1. initially clean, siloxane-terminated α-quartz SiO2(0001) with 4.9 O/nm² replaced by F (2 F per O), reaction O(surface) + F2(g) → 2 F(surface) + 1/2 O2(g), in-plane supercell area: 1.44 nm2: RPBE//r2SCAN+rVV10 (remark: not checked against measurements; a rebuilt layer, which a real surface needn't reach) ΔE_r averaged over coverage from 0 to this value -4.50 eV